At the revTPSS level, NbRu5Al4 (P4/mmm) shows a D(E) averaged from about 0.2 eV below to about 0.2 eV above E$_{F}$ of 0.631 states/eV per atom.